BEEF-vdW predicts that Ce1 F8 K2 Lu1 [P4/mmm, no. 123] has a highest spin moment of any atom of 0.978 μB. DFT-LDA predicts that Se6 Sn2 Ti1 [R-3, no. 148] has a density of states N(E) averaged over approximately E_F ± 0.2 eV of 0.426 states/eV per atom. DFT (PBEsol) predicts that Ge4 Si3 [C2/m, no. 12] (at 4 GPa) (remark: doubtful) has an average electron effective mass of 0.26 mₑ. DFT-LDA gives Ba2 Mo1 O6 Sr1 [Fm-3m, no. 225] (remark: without LO-TO splitting) a highest-frequency Γ mode without LO–TO splitting of 842 cm⁻¹. MS0 gives Ag1 Al1 S4 Si1 [I-4, no. 82] an average electron effective mass of 0.36 mₑ. SevenNet-0 (machine-learned potential) gives Ag1 Pd1 Tl1 Zr1 [F-43m, no. 216] an enthalpy of formation of -0.2 eV per atom. DD-r2SCANH gives CaV2O6 [C2/m] (+2.4% biaxial strain in the (001) plane) a theoretical band gap of 5.5 eV. r2SCAN+D3(BJ) predicts that 1T-TiS2 (+2% uniaxial strain along [0001]) has an elastic strain energy of 0.598 meV atom⁻¹ and a uniaxial normal stress (compression negative) of 0.798 GPa. SOGGA gives Mg3Cu4Sn [I4/mmm] (remark: without LO-TO splitting) a highest-frequency Γ mode without LO–TO splitting of 304 cm⁻¹. hybrid DFT (HSE06) predicts that Be1 Cd3 Se2 Te2 [Pmm2, no. 25] (on the lattice of BeHg3Se2Te2) has a theoretical band gap of 1.5 eV. r2SCAN+D3(BJ) predicts that C4 N5 S3 [P-1, no. 2] (+1% biaxial strain in the (100) plane) has a maximum distance from S to its first-shell neighbors of 1.726 Å and a (100) out-of-plane strain of -0.867 %. hybrid DFT (HSE06) gives CoCu11 [C2/m] (+4.5% biaxial strain in the (010) plane, other dimensions held) a theoretical band gap of 0.0 eV. hybrid DFT (HSE06) predicts that a 2D sheet of As1 O6 Sb1 U1 has a theoretical band gap of 3.8 eV. DFT (r2SCAN) predicts that Al1 W1 Zr2 [P4/mmm, no. 123] has a mass per unit volume of 8.519 g/cm3, an average nearest-neighbor distance ⟨d_NN⟩ of 2.905 Å, a lattice parameter along the a axis of 3.448 Å, a c of 6.448 Å and a mean distance between the zirconium site and the 14 closest atoms of 3.116 Å. r2SCAN+rVV10 gives Nb3SnS5Se3 [P3m1] (at 2 GPa) a change in cell volume of -4.514 %. DFT (r2SCAN) predicts that Ga1 Mg1 Zn2 [Pmma, no. 51] has a density of states N(E) averaged over approximately E_F ± 0.2 eV of 0.294 states/eV per atom. PET-OMAD-S (machine-learned potential) gives NaGaW2O8 [P-3m1] an incompressibility of 52 GPa. HSE06+D3 gives C18H16N2O4 [P-1, no. 2] (-3% biaxial strain in the (100) plane) a maximum distance from C to its first-shell neighbors of 1.474 Å. DFT (PBEsol) gives Ga2 Mn3 Si1 [Cmmm, no. 65] (on the lattice of Mn3Al2Si) a net spin moment of 1.0 μB per atom. mTASK gives Cd6S2SeTe3 [Cm] (-2% biaxial strain in the (001) plane) an average electron effective mass of 0.17 mₑ. hybrid DFT (HSE06) predicts that Al3 Fe5 [Cmmm, no. 65] (remark: doubtful: it includes the strain energy of another functional's geometry) has an enthalpy of formation of 0.0 eV per atom. EAM (force field) predicts that Mo2 Ni1 W3 [Amm2, no. 38] (at 8 GPa) has a cell volume per atom of 15 Å³/atom. rev-vdW-DF2 predicts that WZrS4 [Cmm2] has a cell volume per atom of 20 Å³/atom. hybrid DFT (HSE06) gives Au2 Bi1 In1 [Pmmm, no. 47] an enthalpy of formation of 0.0 eV per atom.